Calculated properties

r2SCAN predicts that cubic Br6K2Te (uniaxial [001] strain of -3%) has an effective mass of electrons of 0.39 m0. SCAN predicts that ordered LiTaSe0.5Te1.5 (#156) has a mean atomic volume of 21.1 Å³/atom. HSEsol predicts that BaPd2Sb2 (#139) (uniaxial [100] strain of +2.4%) has a calculated band gap of 0.00 eV. r2SCAN predicts that LaMnNSi (#129) (uniaxial [001] strain of -3.6%) has a magnetic moment of 0.52 μB per atom. HSE06 gives As2Ba2MnO2Zn2 (#139) (AFM stacking of FM (001) layers) a max. atomic spin moment ms of 4.468 Bohr magnetons. PET-OMAD-S (machine-learned potential) predicts that CaGa3Li (#119) (ε = -4.5% along [100], all other strain components zero) has an elastic strain energy of 9.898 meV atom⁻¹ and a uniaxial stress σ (positive in tension) of -3.717 GPa. PET-OMat-S (machine-learned potential) gives Cu7Ru (#225) a Voigt–Reuss–Hill shear modulus of 48.50 GPa, an isotropic Young's modulus in the Voigt–Reuss–Hill (VRH) scheme of 131.7 GPa, a single-crystal elastic constant C11 of 243.9 GPa, a single-crystal elastic constant C12 of 81.34 GPa, a single-crystal elastic constant C13 of 139.3 GPa and a single-crystal elastic constant C33 of 184.4 GPa. PET-OMat-S (machine-learned potential) gives MnPt2Sn (Fm-3m) (remark: without LO-TO splitting) a highest-frequency Γ mode without LO–TO splitting of 166 1/cm. r2SCAN gives ordered Cd0.5Hg0.5BeSe2 (#121) a ΔEf of -0.64 eV/atom. PBEsol gives CaNi3Si2 (#191) a single-crystal elastic constant C33 of 310.7 GPa, a single-crystal elastic constant C44 of 92.49 GPa, a Voigt-Reuss-Hill Poisson ratio ν_VRH of 0.268, an aggregate compressional wave velocity VP of 6.669 km s⁻¹, a transverse sound velocity vt of the polycrystalline aggregate of 3.754 km s⁻¹ and a Debye temperature from elastic wave velocities of 520.0 K. r2SCAN predicts that NbSi2Zr2 (#127) (uniaxial [110] strain of -3.6%) has an average strain perpendicular to the loading direction of 1.025 %. r2SCAN predicts that Ag2O4Sc (#88) (uniaxial [001] strain of +1.5%) has an elastic strain energy of 1.528 meV atom⁻¹ and a uniaxial stress σ (positive in tension) of 2.858 GPa.